Simulation summary

When Sn2H4O2SSe in Pc, #7 is calculated with r2SCAN+rVV10, the directionally averaged hole effective mass (harmonic mean) is 1.308 m₀.
When RhNi7 intermetallic in Fm-3m, #225 (-1.6% biaxial strain in the (001) plane) is calculated with HSE06 hybrid DFT, the calculated bandgap energy is 0.00 eV.
We ran LDA (VWN) on Pt8Ag intermetallic in I4/mmm, #139 and found that its average DOS within approximately ±0.2 eV of the Fermi level is 1.161 states/eV per atom.
When Fr3RbCu4 intermetallic in Pmmm, #47 (on the lattice of Fr3RbAu4) is calculated with r2SCAN meta-GGA, the mean nearest-neighbor separation is 3.660 Å and the mean first-shell distance at the Cu site is 3.871 Å.